DFT results

Task: estimate the HSE06 result for GaIr₂Zr (I4/mmm, No. 139).
Answer: electronic DOS in a window of about ±0.4 eV centered on the Fermi energy 0.189 states/eV per atom and maximum zone-centre phonon frequency ω_max of the modelled cell 279.2 1/cm

Task: estimate the PBEsol result for Ga₂MnTi (P4/mmm, No. 123).
Answer: electronic DOS in a window of about ±0.4 eV centered on the Fermi energy 0.662 states/eV per atom, spin polarisation near the Fermi level -4.30 %, maximum zone-centre phonon frequency ω_max of the modelled cell 309.6 1/cm and max. atomic spin moment m_s 2.458 μB

Q: What does r2SCAN give for Ti5VAl2C4 (P-3m1)?
A: The electronic DOS in a window of about ±0.4 eV centered on the Fermi energy is 0.320 states/eV per atom.

Task: estimate the SOGGA11 result for Pd₃Pt₆ScY₂ (C2/m, No. 12) (-1.5% (010) biaxial strain).
Answer: electronic DOS in a window of about ±0.4 eV centered on the Fermi energy 0.689 states/eV per atom, strain energy 7.160 meV atom⁻¹ and mean in-plane stress σ_∥ (positive = tensile) -4.412 GPa

Q: What does HSE06 give for Fe₃NiZr₈ (P422, No. 89)?
A: The electronic DOS in a window of about ±0.4 eV centered on the Fermi energy is 0.635 states/eV per atom.

Q: What does r2SCAN give for Pt₂TaV (P4/mmm, No. 123)?
A: The electronic DOS in a window of about ±0.4 eV centered on the Fermi energy is 0.672 states/eV per atom, the maximum zone-centre phonon frequency ω_max of the modelled cell is 251.8 1/cm and the formation energy referenced to the P4/mmm phases of VPt and TaPt is -11.85 meV atom⁻¹.

Q: What does LDA give for AlAs₃Ga₇N₅ (P3m1, No. 156)?
A: The electronic DOS in a window of about ±0.4 eV centered on the Fermi energy is 0.100 states/eV per atom.

Q: What does HSE06 give for MnFe (Pmmn)?
A: The electronic DOS in a window of about ±0.4 eV centered on the Fermi energy is 0.800 states/eV per atom.

Q: What does rVV10 give for Ge₃Sc₂Se₂Te₄ (R3m, No. 160)?
A: The electronic DOS in a window of about ±0.4 eV centered on the Fermi energy is 0.239 states/eV per atom.

Task: estimate the PBEsol result for C₆HfSi₃Ta₂ (P3m1, No. 156).
Answer: electronic DOS in a window of about ±0.4 eV centered on the Fermi energy 0.308 states/eV per atom, Hill-averaged shear modulus G_H 49.44 GPa, polycrystalline Young's modulus (Hill) 137.0 GPa, c11 353.6 GPa, c12 113.2 GPa and c13 122.5 GPa

Q: What does rSCAN give for Ta3MoAu2 (Amm2)?
A: The electronic DOS in a window of about ±0.4 eV centered on the Fermi energy is 0.606 states/eV per atom.

Task: estimate the HSE06 result for B2 InRh.
Answer: electronic DOS in a window of about ±0.4 eV centered on the Fermi energy 0.382 states/eV per atom